Computed values

Calculations on TiPt3TeSe7 (space group Cm, No. 8) with optB88-vdW yield a density of states within about 0.4 eV of the Fermi level of 0.272 states/eV per atom. With DFT-r2SCAN, we obtain for a neutral Al vacancy defect (Vac(Al)) in AlCu2Ta (space group P4/mmm, No. 123) (supercell of 32 atoms) a density of states within about 0.4 eV of the Fermi level of 0.520 states/eV per atom. With SOGGA11, we obtain for AgPd6Pt (space group P4/mmm, No. 123) a density of states within about 0.4 eV of the Fermi level of 1.478 states/eV per atom. With BEEF-vdW, we obtain for RuCo2Ir12 (space group I4/m, No. 87) a density of states within about 0.4 eV of the Fermi level of 1.078 states/eV per atom, a spin polarisation near the Fermi level of -4.01 % and a largest spin moment on one atom of 1.404 μB. Calculations on TaV2Ga (space group P4/mmm) with DFT-HSE06 yield a density of states within about 0.4 eV of the Fermi level of 0.579 states/eV per atom. Calculations on Y substituting for Sc (Y(Sc)) in Al2ScLa (space group Fm-3m, No. 225) (1/8 substitution) with DFT-r2SCAN yield a density of states within about 0.4 eV of the Fermi level of 0.448 states/eV per atom. Calculations on Br substituting for S (Br(S)) (site 4 of 4) in MoZrS4 (space group P-3m1, No. 164) (1/32 substitution) with DFT-r2SCAN yield a density of states within about 0.4 eV of the Fermi level of 0.304 states/eV per atom. With DFT-PBEsol, we obtain for neutral In on the Co site (In(Co)) in CoInF6 (space group R-3, No. 148) (supercell of 32 atoms) a density of states within about 0.4 eV of the Fermi level of 0.365 states/eV per atom, a spin polarisation near the Fermi level of -97.19 %, a net spin moment of the cell of 12 μB and a largest spin moment on one atom of 3.083 μB. With r²SCAN+rVV10, we obtain for a neutral Te vacancy defect (Vac(Te)) (site 1 of 4) in ordered TiW0.5Mo0.5Te4 (space group P-6m2, No. 187) (supercell of 48 atoms) a density of states within about 0.4 eV of the Fermi level of 0.281 states/eV per atom. Calculations on Si substituting for As in Ca2ZnNAs (space group P4/mmm) (1 in 6) with DFT-r2SCAN yield a density of states within about 0.4 eV of the Fermi level of 0.114 states/eV per atom. Calculations on Ga4Zn3PtLa2 (space group P-4m2, No. 115) with DFT-HSE06 yield a density of states within about 0.4 eV of the Fermi level of 0.355 states/eV per atom. Calculations on In substituting for Sn (In(Sn)) (site 1 of 2) in Sn3TiS8 (space group C2/m, No. 12) (1/6 substitution) with rVV10 (remark: doubtful: it relaxed to a cell whose proportions differ from the given one's by over 8%) yield a density of states within about 0.4 eV of the Fermi level of 0.325 states/eV per atom. With rMS-RPBEl, we obtain for Sb substituting for Bi (Sb(Bi)) (site 2 of 2) in Bi2IrLiO6 (space group R3, No. 146) (1/6 substitution) a density of states within about 0.4 eV of the Fermi level of 0.398 states/eV per atom. With DFT-r2SCAN, we obtain for Y6P5Bi (space group C2/m, No. 12) a density of states within about 0.4 eV of the Fermi level of 0.107 states/eV per atom. With DFT (LDA), we obtain for Ag7In6 (space group R-3m) (remark: doubtful) a density of states within about 0.4 eV of the Fermi level of 0.351 states/eV per atom. With DFT-r2SCAN, we obtain for Te substituting for As (Te(As)) in BiAsSe (space group Pnma, No. 62) (1/8 substitution) a density of states within about 0.4 eV of the Fermi level of 0.191 states/eV per atom. Calculations on a neutral Ge vacancy defect (Vac(Ge)) (9-fold site) in Y2Ge3 (space group Immm, No. 71) (supercell of 25 atoms) with DFT (LDA) yield a density of states within about 0.4 eV of the Fermi level of 0.391 states/eV per atom. With DFT-HSE06, we obtain for Sc3UCo6Ge2 (space group P3m1) a density of states within about 0.4 eV of the Fermi level of 0.524 states/eV per atom. With MS0, we obtain for Hf substituting for Zr in ZrTa2AlC2 (space group P63/mmc) (1 in 8) a density of states within about 0.4 eV of the Fermi level of 0.279 states/eV per atom. With DFT (LDA), we obtain for Pt substituting for Al (Pt(Al)) in A15 triniobium aluminide (space group Pm-3n, No. 223) (25% Pt-doped) a density of states within about 0.4 eV of the Fermi level of 1.020 states/eV per atom. With DFT-r2SCAN, we obtain for Bi substituting for Ge (Bi(Ge)) in NiZrGe (space group P4/nmm, No. 129) (1/8 substitution) a density of states within about 0.4 eV of the Fermi level of 0.538 states/eV per atom. With DFT (LDA), we obtain for Ga5IrU (space group P4/mmm, No. 123) a density of states within about 0.4 eV of the Fermi level of 0.816 states/eV per atom. Calculations on ordered IrGa0.2Al0.8 (space group P4/mmm, No. 123) with EV93 yield a density of states within about 0.4 eV of the Fermi level of 0.372 states/eV per atom. With LDA+SOC, we obtain for ordered Mg0.5Zn0.5Ga3 (space group P4/mmm, No. 123) a density of states within about 0.4 eV of the Fermi level of 0.374 states/eV per atom.